## monoclinic Ba1 Ge1 S4 Zn1 (P2$_{1}$/m)
DFT (PBEsol) results
strong-absorption onset (α = 10 μm⁻¹): 3.006 eV
reflectivity at 589 nm: 22.16 %
refractive index at a wavelength of 589 nm: 2.779
imaginary part of the refractive index at 589 nm: 0.019
refractive index at a wavelength of 193 nm: 2.243
imaginary part of the refractive index at 193 nm: 2.050

## delafossite ScCuO$_{2}$ (R$\bar{3}$m)
hybrid DFT (HSE06) results
bulk modulus B$_{0}$: 146 GPa

## monoclinic Ga4 Se3 Te1 (Cm)
r2SCAN+D3(BJ) results
effective mass of electrons: 0.18 m_e

## Ba2ZnWO6 (Fm-3m), on the lattice of Sr2ZnWO6
DFT (r2SCAN) results
effective mass of electrons: 1.50 m_e